Simulation summary

In8SeSTe6 (space group Cmm2)
functional: DFT (PBE)
largest Te–ligand distance in the first coordination shell: 2.862 angstrom

GeSc2Se2Te2 (space group Imm2, No. 44), -2% strain applied along the [001] axis
functional: DFT (PBE)
largest Te–ligand distance in the first coordination shell: 3.048 angstrom
⟨ε⊥⟩: 0.250 %